1. 2H-AgGaO2 (space group P63/mmc), holes: HSE06 with spin–orbit coupling Seebeck coefficient at 600 K (doping 1e+18 per cm³) 819 μV/K, Seebeck coefficient at 600 K (doping 1e+19 per cm³) 621 μV/K, Seebeck coefficient at 600 K (doping 1e+20 per cm³) 423 μV/K, Seebeck coefficient at 600 K (doping 1e+21 per cm³) 227 μV/K
2. chalcopyrite-type zinc silicon diphosphide: DFT (r2SCAN) band gap's slope at 300 K (by vibrations at a fixed lattice) -0.27 meV/K, band gap's zero point shift (by vibrations at a fixed lattice) -69 meV, band gap's shift at 300 K (by vibrations at a fixed lattice) -119 meV
3. CaCuIn₂ (space group Cmcm): DFT (r2SCAN) resistivity at 300 K (a) 13 μΩ cm, resistivity at 300 K (b) 16 μΩ cm, resistivity at 300 K (c) 16 μΩ cm
4. Bi₂Se₂S (space group R3̄m): r²SCAN+rVV10 rms displacement along one axis at 298 K (Bi) 0.110 Å, rms displacement along one axis at 298 K (Se) 0.108 Å, rms displacement along one axis at 298 K (S) 0.112 Å
5. BaSrRhO3 (space group C2/m): DFT (r2SCAN) mean on site force constant (Ba) 103 N/m, mean on site force constant (Sr) 110 N/m, mean on site force constant (Rh) 289 N/m, mean on site force constant (O) 132 N/m
6. Ag₂GaBS₄ (space group I4̄): DFT (r2SCAN) elastic constant (C16) 0.2 GPa
7. ZnV2O2F8 (space group P-1), electrons: r²SCAN with spin–orbit coupling (remark: The electrons are so heavy that they may hop rather than move in bands, which the calculation assumes) highest power factor over relaxation time (300 K) 7.8 ×10¹⁰ W/(m K² s), highest power factor over relaxation time (600 K) 6.6 ×10¹⁰ W/(m K² s), highest power factor over relaxation time (900 K) 5.0 ×10¹⁰ W/(m K² s)
8. Ba₂MnNbO₆ (space group I4/mmm): r²SCAN+U magnetic moment 0.0 μB/atom
9. Y₃In₃ZrSe₈ (space group R3̄m), holes: r²SCAN with spin–orbit coupling (remark: The undoped crystal's own electrons and holes change the coefficient by 10 μV/K or more up to 10¹⁸ per cm³ at 300 K, up to 10¹⁹ at 600 K and up to 10¹⁹ at 900 K, and the second set's often at heavier doping and lower temperature too. Those values hang on the gap, and on giving electrons and holes the same relaxation time. r2SCAN usually makes a gap too narrow. HSE06 gives these bands a gap of 0.48 eV) Seebeck coefficient at 600 K (doping 1e+18 per cm³) 138 μV/K, Seebeck coefficient at 600 K (doping 1e+19 per cm³) 189 μV/K, Seebeck coefficient at 600 K (doping 1e+20 per cm³) 78 μV/K
10. Cu₂CdGeTeS₃ (space group Cm): DFT (r2SCAN) highest polar longitudinal frequency 365 cm-1
11. Ba₅Sb₂OSe (space group P4/mmm): r²SCAN with spin–orbit coupling (remark: The undoped crystal's own electrons and holes change the coefficient by 10 μV/K or more up to 10¹⁸ per cm³ at 900 K, and the second set's often at heavier doping and lower temperature too. Those values hang on the gap, and on giving electrons and holes the same relaxation time. r2SCAN usually makes a gap too narrow. HSE06 gives these bands a gap of 0.94 eV) undoped conductivity over relaxation time (a, 600 K) 0.0041 ×10¹⁸ per Ω m s, undoped conductivity over relaxation time (a, 900 K) 0.072 ×10¹⁸ per Ω m s, undoped conductivity over relaxation time (c, 600 K) 0.00056 ×10¹⁸ per Ω m s, undoped conductivity over relaxation time (c, 900 K) 0.011 ×10¹⁸ per Ω m s
12. double perovskite Ca₂InTaO₆: DFT (r2SCAN) rms displacement along one axis at 298 K (Ca) 0.084 Å, rms displacement along one axis at 298 K (In) 0.060 Å, rms displacement along one axis at 298 K (Ta) 0.056 Å, rms displacement along one axis at 298 K (O) 0.083 Å
13. hexagonal zirconium(II) oxide (space group P6̄2m), holes: HSE06 with spin–orbit coupling Seebeck coefficient at 300 K (doping 1e+18 per cm³) -9 μV/K, Seebeck coefficient at 300 K (doping 1e+19 per cm³) 4 μV/K, Seebeck coefficient at 300 K (doping 1e+20 per cm³) 63 μV/K, Seebeck coefficient at 300 K (doping 1e+21 per cm³) 28 μV/K
14. BiMgO3 (space group R3): DFT (r2SCAN) strongest Raman line 602 cm-1, strongest Raman line percent of area 37, strongest Raman line efficiency 1600 ×10⁻⁹ per cm per sr, total Raman efficiency 4400 ×10⁻⁹ per cm per sr, mean electronic permittivity 5.08
15. Mg₆ZnCoO₈ (space group P4/mmm), absolute temperature 300 K: r²SCAN+U lattice thermal conductivity 25 W/(m K), isotopically pure lattice thermal conductivity 26 W/(m K), lattice thermal conductivity in 100 nm grains 11 W/(m K), lattice thermal diffusivity 7.4 mm²/s, isochoric heat capacity 3.37 MJ/(m³ K), heat capacity weighted anharmonic linewidth percent of frequency 1.3
16. Cu₂CrS₄ (space group I4̄2m), electron carriers: r²SCAN with spin–orbit coupling (remark: The undoped crystal's own electrons and holes change the coefficient by 10 μV/K or more up to 10²⁰ per cm³ at 600 K and up to 10²⁰ at 900 K, and the second set's often at heavier doping and lower temperature too. Those values, of which some even have their sign reversed, hang on the gap, and on giving electrons and holes the same relaxation time. r2SCAN usually makes a gap too narrow. HSE06 gives these bands a gap of 1.15 eV) Seebeck coefficient at 300 K (doping 1e+18 per cm³) -583 μV/K, Seebeck coefficient at 300 K (doping 1e+19 per cm³) -397 μV/K, Seebeck coefficient at 300 K (doping 1e+20 per cm³) -218 μV/K, Seebeck coefficient at 300 K (doping 1e+21 per cm³) -116 μV/K
17. NaLiB₂N₂H₁₀ (space group P1̄): DFT (r2SCAN) formation energy -0.4 eV/atom
18. MgGa₂TeO₆ (space group C2/c), holes: r²SCAN with spin–orbit coupling Seebeck coefficient at 900 K (doping 1e+18 per cm³) 832 μV/K, Seebeck coefficient at 900 K (doping 1e+19 per cm³) 633 μV/K, Seebeck coefficient at 900 K (doping 1e+20 per cm³) 435 μV/K, Seebeck coefficient at 900 K (doping 1e+21 per cm³) 234 μV/K
19. AgC₃O₂N₄H₃ (space group P1̄): r²SCAN+rVV10 and r²SCAN strongest infrared line 1603 cm-1, strongest infrared line's intensity 888 km/mol, total infrared intensity 2402 km/mol, highest polar longitudinal frequency 3220 cm-1
20. BaY₂Si₂O₇F₂ (space group P1̄): DFT (r2SCAN) percent change of axes for 1 percent of volume (a) 0.51, percent change of axes for 1 percent of volume (b) 0.22, percent change of axes for 1 percent of volume (c) 0.12
21. Ca2HfRuO6 (space group P21/c): DFT (r2SCAN) (remark: has imaginary modes; may be too low, without LO-TO splitting) highest phonon frequency 784 cm-1
22. RbCaBr₃ (rubidium calcium tribromide) (space group Pnma): r²SCAN+rVV10 and r²SCAN electron Frohlich coupling 3.02, electron polaron binding 65 meV, electron polaron mass 0.65 m_e, mean longitudinal polar phonon 21 meV
23. Ba₆CeO₈ (space group Fm3̄m), absolute temperature 300 K: DFT (r2SCAN) median free path (heat carriers) 7.7 nm, median speed (heat carriers) 2.4 km/s, median lifetime (heat carriers) 4.1 ps
24. 1T-Ta2CS2 (space group P-3m1): PBEsol with spin–orbit coupling superconducting gap 0.20 meV, gap spread 49 %, London penetration depth 62 nm, coherence length 450 nm, Sommerfeld coefficient with phonon enhancement 4.1 mJ/(K² mol of formula units), states of both spins at Fermi level 0.23 per eV per atom